According to HSE06, K₂PdF₃Cl (No. 38) has a computed min. direct gap of 3.562 eV and a direction-averaged hole mass m_h (harmonic mean) of 1.839 mₑ.

According to MGGAC, LuInW2O8 (P-3m1) has a computed min. direct gap of 4.422 eV.

At the HSE06 level, InAlMo₂O₈ (No. 164) (biaxially strained by +0.5% in the (0001) plane) shows a computed min. direct gap of 4.125 eV.

At the DD-RSH-CAM level, SiGe7 (P-4m2) (at 8 GPa) shows a computed min. direct gap of 0.896 eV.